Simulation summary

Within r²SCAN, the (Li_i–Al_Hf) defect complex in monoclinic HfO2 (space group P21/c) (charge 0, atom: O with 1 Li at 2.00 Å, 1 Al at 2.01 Å and 2 Hf at 2.13 to 2.20 Å, 2.0 Å from the defect) is found to have a ground-state partial charge on oxygen from Bader analysis of -1.44 e and a change in O Bader charge relative to the perfect crystal of -0.15 e.
The (La_Zr–Al_Zr) defect complex in monoclinic ZrO2 (defect charge of -2) was studied in r²SCAN, where its net atomic charge from Bader analysis for one O atom 1.0 Å from the center of the defect equals -1.43 e, its net atomic charge from Bader analysis for one O atom 2.0 Å from the center of the defect equals -1.39 e, its net atomic charge from Bader analysis for one O atom 2.3 Å from the center of the defect equals -1.40 e, its net atomic charge from Bader analysis for one O atom 2.6 Å from the center of the defect equals -1.35 e, its net atomic charge from Bader analysis for one Zr atom 2.9 Å from the center of the defect equals 2.63 e and its net atomic charge from Bader analysis for one Zr atom 3.0 Å from the center of the defect equals 2.65 e.
Within r2SCAN on r2SCAN+rVV10 geometries, a surface O atom (bonded to Si, and to In of the adsorbate; 1.2 Å below the adsorbate-free surface's top heavy atom) beside reacted InMe3 (split into C2H6In (on O) and C2H6 (with CH3 from the slab, with no bond to the surface)) on α-cristobalite SiO2(101) with 4.9 OCH3 per nm² (coverage 0.61 per nm²) (remark: other products may be lower) is found to have a Bader effective charge of oxygen in the ground state of -1.50 e and a Bader charge of O with the core hole (hole charge included) of -0.85 e.
Within r2SCAN on r2SCAN+rVV10 geometries, an O atom (bonded to H and C, and to La of the surface; donating an H bond to O) of intact adsorbed iPrOH on bare hexagonal La2O3(0001) surface (surface coverage 0.83 nm⁻²) is found to have a Bader effective charge of oxygen in the ground state of -1.25 e.
Within r²SCAN, Ta on Hf's site next to a vacancy of O in HfZrO4 (space group Pc) (polar orthorhombic phase, Hf and Zr in alternate (001) planes, charge +1, on the O site with 2 Hf at 2.13 to 2.25 Å and 2 Zr at 2.13 to 2.26 Å) is found to have a net atomic charge from Bader analysis for one O atom 2.9 Å from the center of the defect of -1.30 e, a net atomic charge from Bader analysis for one O atom 3.0 Å from the center of the defect of -1.32 e, a net atomic charge from Bader analysis for one O atom 3.1 Å from the center of the defect of -1.32 e, a 2-atom average of the O net atomic charge (Bader) at 3.2 Å from the defect center of -1.35 e, a net atomic charge from Bader analysis for one O atom 3.5 Å from the center of the defect of -1.34 e and a net atomic charge from Bader analysis for one O atom 4.3 Å from the center of the defect of -1.31 e.
Within r2SCAN on r2SCAN+rVV10 geometries, a surface O atom (bonded to 2 Al, and to Ti of the adsorbate; 0.2 Å above the adsorbate-free surface's top heavy atom) beside intact adsorbed TiCl4 on Al2O3 (amorphous, bare surface) (surface coverage 0.90 nm⁻²) (remark: one small patch, and a learned potential made the glass; at best metastable, as a reacted form is lower) is found to have a Bader effective charge of oxygen in the ground state of -1.45 e and a Bader charge of O with the core hole (hole charge included) of -0.88 e.